Computed values

Crystal	Space group	Theory	Remark	Energy of mixing from BaCaN4 and BaMgN4 in the C2 structure [meV/atom]
Ba$_2$CaMgN$_8$	C2	OFR2	doubtful: it includes the strain energy of another functional's geometry	33.53